With DFT-r2SCAN, we obtain for Ta₂Mo [I4/mmm] an average partial charge on tantalum by Bader partitioning of 0.30 e and an average partial charge on molybdenum by Bader partitioning of -0.61 e.

Calculations on Na₂CaPd₂O₆ [C2/m] with DFT-r2SCAN yield an average partial charge on sodium by Bader partitioning of 0.88 e, an average partial charge on calcium by Bader partitioning of 1.54 e, an average partial charge on palladium by Bader partitioning of 1.40 e and an average partial charge on oxygen by Bader partitioning of -1.02 e.

With DFT-r2SCAN, we obtain for La3In [P63/mmc] an average partial charge on lanthanum by Bader partitioning of 0.57 e and an average partial charge on indium by Bader partitioning of -1.72 e.

Calculations on Ru₂CrAl [P4/mmm] with DFT-r2SCAN yield an average partial charge on ruthenium by Bader partitioning of -1.46 e, an average partial charge on chromium by Bader partitioning of 0.87 e and an average partial charge on aluminum by Bader partitioning of 2.04 e.

With DFT-r2SCAN, we obtain for Sc4FeCu3 [P4/mmm] an average partial charge on scandium by Bader partitioning of 1.45 e, an average partial charge on iron by Bader partitioning of -1.46 e and an average partial charge on copper by Bader partitioning of -1.45 e.

With r2SCAN+rVV10, we obtain for C₁₆H₃₀Si₂ [P1̄] an average partial charge on silicon by Bader partitioning of 2.92 e, an average partial charge on carbon by Bader partitioning of -0.40 e and an average partial charge on hydrogen by Bader partitioning of 0.02 e.

Calculations on Ni2Si(P2O7)2 [C2/c] with r2SCAN+U yield an average partial charge on nickel by Bader partitioning of 1.45 e, an average partial charge on silicon by Bader partitioning of 3.38 e, an average partial charge on phosphorus by Bader partitioning of 3.90 e and an average partial charge on oxygen by Bader partitioning of -1.56 e.

Calculations on ScNbPt6 [P4/mmm] with DFT-r2SCAN yield an average partial charge on scandium by Bader partitioning of 1.73 e, an average partial charge on niobium by Bader partitioning of 1.74 e and an average partial charge on platinum by Bader partitioning of -0.58 e.

Calculations on BaCaZn₁₇ [R3m] with DFT-r2SCAN yield an average partial charge on barium by Bader partitioning of 1.07 e, an average partial charge on calcium by Bader partitioning of 1.38 e and an average partial charge on zinc by Bader partitioning of -0.14 e.

With r2SCAN+rVV10, we obtain for C₃H₃Cu₃I₃N₃ [Pnma] an average partial charge on copper by Bader partitioning of 0.48 e, an average partial charge on carbon by Bader partitioning of 1.16 e, an average partial charge on nitrogen by Bader partitioning of -1.33 e, an average partial charge on hydrogen by Bader partitioning of 0.13 e and an average partial charge on iodine by Bader partitioning of -0.44 e.

With DFT-r2SCAN, we obtain for ZrCuGe [Pnma] an average partial charge on zirconium by Bader partitioning of 1.46 e, an average partial charge on copper by Bader partitioning of -0.41 e and an average partial charge on germanium by Bader partitioning of -1.05 e.

Calculations on C₁₂H₂₂N₁₀O₈ [P1̄] with r2SCAN+rVV10 yield an average partial charge on carbon by Bader partitioning of 0.39 e, an average partial charge on hydrogen by Bader partitioning of 0.27 e, an average partial charge on oxygen by Bader partitioning of -0.75 e and an average partial charge on nitrogen by Bader partitioning of -0.46 e.

With DFT-r2SCAN, we obtain for YbMnGe [Pnma] an average partial charge on ytterbium by Bader partitioning of 1.33 e, an average partial charge on manganese by Bader partitioning of 0.33 e and an average partial charge on germanium by Bader partitioning of -1.66 e.

Calculations on LaNi₂BiAs [P4/nmm] with DFT-r2SCAN yield an average partial charge on lanthanum by Bader partitioning of 1.55 e, an average partial charge on nickel by Bader partitioning of -0.23 e, an average partial charge on bismuth by Bader partitioning of -0.48 e and an average partial charge on arsenic by Bader partitioning of -0.61 e.

With r2SCAN+rVV10, we obtain for HfSeS [P3m1] an average partial charge on hafnium by Bader partitioning of 2.16 e, an average partial charge on selenium by Bader partitioning of -1.02 e and an average partial charge on sulfur by Bader partitioning of -1.14 e.

With DFT-r2SCAN, we obtain for Mg₄Pd₂Pt [R3̄m] an average partial charge on magnesium by Bader partitioning of 1.54 e, an average partial charge on palladium by Bader partitioning of -2.08 e and an average partial charge on platinum by Bader partitioning of -2.01 e.

Calculations on Zr3Cu4Si2 [P-62m] with DFT-r2SCAN yield an average partial charge on zirconium by Bader partitioning of 1.52 e, an average partial charge on copper by Bader partitioning of -0.52 e and an average partial charge on silicon by Bader partitioning of -1.23 e.

With DFT-r2SCAN, we obtain for SrBiRhO6 [P-31c] an average partial charge on strontium by Bader partitioning of 1.71 e, an average partial charge on bismuth by Bader partitioning of 2.51 e, an average partial charge on rhodium by Bader partitioning of 1.87 e and an average partial charge on oxygen by Bader partitioning of -1.01 e.

With DFT-r2SCAN, we obtain for Sc₃Mg₃PdGe₂ [P6̄2m] an average partial charge on scandium by Bader partitioning of 1.50 e, an average partial charge on magnesium by Bader partitioning of 1.48 e, an average partial charge on palladium by Bader partitioning of -3.74 e and an average partial charge on germanium by Bader partitioning of -2.60 e.

With r2SCAN+U+rVV10, we obtain for KSnVCl₆ [P312] an average partial charge on potassium by Bader partitioning of 0.87 e, an average partial charge on tin by Bader partitioning of 1.38 e, an average partial charge on vanadium by Bader partitioning of 1.78 e and an average partial charge on chlorine by Bader partitioning of -0.67 e.

Calculations on CaYAuTe3 [Pnma] with r2SCAN+rVV10 yield an average partial charge on calcium by Bader partitioning of 1.48 e, an average partial charge on yttrium by Bader partitioning of 1.85 e, an average partial charge on gold by Bader partitioning of -0.40 e and an average partial charge on tellurium by Bader partitioning of -0.98 e.

With DFT-r2SCAN, we obtain for Mg₃Nb₂O₈ [Cmce] an average partial charge on magnesium by Bader partitioning of 1.77 e, an average partial charge on niobium by Bader partitioning of 2.71 e and an average partial charge on oxygen by Bader partitioning of -1.34 e.

Calculations on LaNi₁₂ [I4/mmm] with DFT-r2SCAN yield an average partial charge on lanthanum by Bader partitioning of 1.49 e and an average partial charge on nickel by Bader partitioning of -0.12 e.

Calculations on Co₂P₂O₇ [P1̄] with r2SCAN+U yield an average partial charge on cobalt by Bader partitioning of 1.50 e, an average partial charge on phosphorus by Bader partitioning of 3.90 e and an average partial charge on oxygen by Bader partitioning of -1.54 e.

With DFT-r2SCAN, we obtain for VW4Mo3 [Immm] an average partial charge on vanadium by Bader partitioning of 0.82 e, an average partial charge on tungsten by Bader partitioning of -0.19 e and an average partial charge on molybdenum by Bader partitioning of -0.02 e.

Calculations on C₆H₄ClN₃O₄ [P2₁] with r2SCAN+rVV10 yield an average partial charge on carbon by Bader partitioning of 0.24 e, an average partial charge on hydrogen by Bader partitioning of 0.34 e, an average partial charge on oxygen by Bader partitioning of -0.50 e, an average partial charge on nitrogen by Bader partitioning of -0.21 e and an average partial charge on chlorine by Bader partitioning of -0.18 e.

Calculations on C₁₄H₈Cl₂N₄ [P2₁/c] with r2SCAN+rVV10 yield an average partial charge on carbon by Bader partitioning of 0.16 e, an average partial charge on hydrogen by Bader partitioning of 0.08 e, an average partial charge on nitrogen by Bader partitioning of -0.60 e and an average partial charge on chlorine by Bader partitioning of -0.24 e.

With DFT-r2SCAN, we obtain for LiCu₆Al [P6̄m2] an average partial charge on lithium by Bader partitioning of 0.84 e, an average partial charge on copper by Bader partitioning of -0.42 e and an average partial charge on aluminum by Bader partitioning of 1.66 e.

Calculations on LiInRh4O8 [F-43m] with DFT-r2SCAN yield an average partial charge on lithium by Bader partitioning of 0.91 e, an average partial charge on indium by Bader partitioning of 1.87 e, an average partial charge on rhodium by Bader partitioning of 1.36 e and an average partial charge on oxygen by Bader partitioning of -1.02 e.

Calculations on YPt₆B₂ [P6/mmm] with DFT-r2SCAN yield an average partial charge on yttrium by Bader partitioning of 1.95 e, an average partial charge on platinum by Bader partitioning of -0.49 e and an average partial charge on boron by Bader partitioning of 0.51 e.

Calculations on TaV [P6₃/mmc] with DFT-r2SCAN yield an average partial charge on tantalum by Bader partitioning of -0.05 e and an average partial charge on vanadium by Bader partitioning of 0.05 e.

With DFT-r2SCAN, we obtain for FeSb₃ skutterudite an average partial charge on iron by Bader partitioning of 0.08 e and an average partial charge on antimony by Bader partitioning of -0.03 e.